## hexagonal boron nitride, H at an interstitial site neighboring Mg incorporated on the B sublattice, at the measured lattice, charge -1, spin 1/2, about Cs symmetry, nucleus: H with 1 N at 1.02 Å and 1 Mg at 2.07 Å, part of the defect, 4.12 Å from the atom with the most spin
DFT-HSE06 results
remark: this charge is never the stable one
¹H isotropic hyperfine coupling constant: -2.02 MHz
axial component b of the ¹H hyperfine tensor (with A∥ = a + 2b): 2.24 MHz
site spin magnetisation (Voronoi-cell integration): 0.003 electrons